When an atomically thin sheet of SnSSe [P2/m, monoclinic] (2 layers) is calculated with PBE+D3(BJ), the electron affinity is 5.31 eV. When Ta2CuAl(110) [Pmmm, orthorhombic] (9.3 Å film) is calculated with LDA (VWN) (remark: doubtful: it includes the strain energy of another functional's geometry), the surface energy is 2.41 J/m².